DFT results

1. Ni2Ge (Pnma), -1.5% biaxial strain in the (001) plane: PBE near-Fermi-level density of states (DOS, window half-width ≈ 0.4 eV) 0.497 states/eV per atom, E(ε) − E(0) 4.103 meV atom⁻¹, average of the two in-plane principal stresses (tension taken as positive) -3.430 GPa
2. Ge₂InSbTe₅ (P3̄m1, no. 164): LDA near-Fermi-level density of states (DOS, window half-width ≈ 0.4 eV) 0.232 states/eV per atom
3. FeNbO4 (Cmmm), no spin: LAK (remark: doubtful) near-Fermi-level density of states (DOS, window half-width ≈ 0.4 eV) 0.567 states/eV per atom
4. Pb6Ge5Sn (P3m1): MS2 near-Fermi-level density of states (DOS, window half-width ≈ 0.4 eV) 0.502 states/eV per atom
5. Cr4AlS8 (F-43m), on the lattice of Mo4AlS8: WC near-Fermi-level density of states (DOS, window half-width ≈ 0.4 eV) 0.599 states/eV per atom, spin polarization around the Fermi energy 10.78 %, maximum site-projected spin moment 2.329 μB
6. CHf₆N₅ (C2/m, no. 12), [100] axis strained uniaxially by +0.8%: PBE near-Fermi-level density of states (DOS, window half-width ≈ 0.4 eV) 0.266 states/eV per atom, E(ε) − E(0) 1.107 meV atom⁻¹, longitudinal stress in uniaxial tension (+) or compression (−) 3.774 GPa
7. C₂HfTa (P2/m, no. 10), P2/m ordered phase: r2SCAN near-Fermi-level density of states (DOS, window half-width ≈ 0.4 eV) 0.238 states/eV per atom, relative energy E_rel (reference: Pm ordering) -2.825 meV atom⁻¹
8. MoNi₆Si₆ (P6/mmm, no. 191): PBE near-Fermi-level density of states (DOS, window half-width ≈ 0.4 eV) 0.429 states/eV per atom
9. Pt2Pd2GeSi (Cm), +2.4% uniaxial strain along [010]: PBEsol near-Fermi-level density of states (DOS, window half-width ≈ 0.4 eV) 0.346 states/eV per atom, longitudinal stress in uniaxial tension (+) or compression (−) 2.282 GPa
10. GeNi₈Si₇ (Pm, no. 6), under biaxial strain of -3% in the (100) plane: r2SCAN near-Fermi-level density of states (DOS, window half-width ≈ 0.4 eV) 0.258 states/eV per atom, E(ε) − E(0) 19.78 meV atom⁻¹, average of the two in-plane principal stresses (tension taken as positive) -8.737 GPa
11. TiWTaC3 (C2): r2SCAN near-Fermi-level density of states (DOS, window half-width ≈ 0.4 eV) 0.340 states/eV per atom
12. C₃MoTa₂ (C2/m, no. 12): PBEsol near-Fermi-level density of states (DOS, window half-width ≈ 0.4 eV) 0.396 states/eV per atom
13. Cd₇Pd₃ (Im3̄m, no. 229): vdW-DF-C09 near-Fermi-level density of states (DOS, window half-width ≈ 0.4 eV) 0.379 states/eV per atom
14. W2SO9 (Cmmm), at 1.5 GPa: PBE near-Fermi-level density of states (DOS, window half-width ≈ 0.4 eV) 0.145 states/eV per atom
15. Al₂NP (P3m1, no. 156): r2SCAN near-Fermi-level density of states (DOS, window half-width ≈ 0.4 eV) 0.119 states/eV per atom
16. AgCo (R3̄m, no. 166), FM: RPBE near-Fermi-level density of states (DOS, window half-width ≈ 0.4 eV) 1.119 states/eV per atom, spin polarization around the Fermi energy -74.21 %, maximum site-projected spin moment 1.895 μB
17. CrVAs2Cl2 (P-6m2), +0.5% uniaxial strain along [11-20]: rev-vdW-DF2 (remark: doubtful) near-Fermi-level density of states (DOS, window half-width ≈ 0.4 eV) 0.554 states/eV per atom, maximum site-projected spin moment 0.706 μB, E(ε) − E(0) -4.479 meV atom⁻¹
18. MoReS₃Se (Pmm2, no. 25), [010] axis strained uniaxially by +0.8%: optB88-vdW near-Fermi-level density of states (DOS, window half-width ≈ 0.4 eV) 0.441 states/eV per atom
19. Si₁₁Sn (C222, no. 21), (001) plane strained biaxially by +1.6%, remaining dimensions unchanged: PBEsol near-Fermi-level density of states (DOS, window half-width ≈ 0.4 eV) 0.371 states/eV per atom, average of the two in-plane principal stresses (tension taken as positive) 3.843 GPa
20. MoSi₈W₃ (P2/m, no. 10), [001] axis strained uniaxially by +1.6%: PBEsol near-Fermi-level density of states (DOS, window half-width ≈ 0.4 eV) 0.129 states/eV per atom, E(ε) − E(0) 4.830 meV atom⁻¹, longitudinal stress in uniaxial tension (+) or compression (−) 7.131 GPa
21. Bi₄GeSnTe₈ (C2/m, no. 12), (001) plane strained biaxially by -2.25%, remaining dimensions unchanged: PBEsol near-Fermi-level density of states (DOS, window half-width ≈ 0.4 eV) 0.440 states/eV per atom
22. WMoGe2Si2 (Cm), -1% biaxial strain in the (001) plane: PBEsol near-Fermi-level density of states (DOS, window half-width ≈ 0.4 eV) 0.171 states/eV per atom, E(ε) − E(0) 4.856 meV atom⁻¹, average of the two in-plane principal stresses (tension taken as positive) -5.506 GPa
23. Fe₂Ge₃Si (Fmm2, no. 42), sheared by +4.5% between the [001] and [010] axes: PBEsol near-Fermi-level density of states (DOS, window half-width ≈ 0.4 eV) 0.466 states/eV per atom, maximum site-projected spin moment 1.183 μB, E(ε) − E(0) 11.09 meV atom⁻¹, shear stress τ 5.848 GPa
24. CrN (I4/mmm): LDA (remark: doubtful) near-Fermi-level density of states (DOS, window half-width ≈ 0.4 eV) 0.793 states/eV per atom
25. MoO₆Re (Imma, no. 74), pressurized to 4.5 GPa: PBEsol near-Fermi-level density of states (DOS, window half-width ≈ 0.4 eV) 0.162 states/eV per atom
26. Ge₂SbV (P3m1, no. 156), pressurized to 4 GPa: r²SCAN+rVV10 near-Fermi-level density of states (DOS, window half-width ≈ 0.4 eV) 0.590 states/eV per atom
27. In2PI (P3m1), +1.6% biaxial strain in the (0001) plane: LDA near-Fermi-level density of states (DOS, window half-width ≈ 0.4 eV) 0.227 states/eV per atom
28. Co₃RuSi₈ (Cmmm, no. 65), pressurized to 2.5 GPa: PBEsol near-Fermi-level density of states (DOS, window half-width ≈ 0.4 eV) 0.407 states/eV per atom
29. Pb₅Si₆ (C2/c, no. 15), pressurized to 6 GPa: PBEsol near-Fermi-level density of states (DOS, window half-width ≈ 0.4 eV) 0.455 states/eV per atom
30. NbO₈Ti₃ (P2/m, no. 10): LDA (remark: doubtful) near-Fermi-level density of states (DOS, window half-width ≈ 0.4 eV) 0.331 states/eV per atom
31. ReSeTe (P3m1, no. 156), fixed WSeTe cell: PBE+D3(BJ) near-Fermi-level density of states (DOS, window half-width ≈ 0.4 eV) 0.817 states/eV per atom, spin polarization around the Fermi energy 5.64 %, maximum site-projected spin moment 0.469 μB
32. SnSi3 (P3m1), at 3 GPa: rev-vdW-DF2 near-Fermi-level density of states (DOS, window half-width ≈ 0.4 eV) 0.161 states/eV per atom